First-principles data

Formula  System  Method  Only thermodynamically stable charge state [e]
GaSb  point defect Er_Ga  r2SCAN+rVV10 with HSE06 band edges  0.00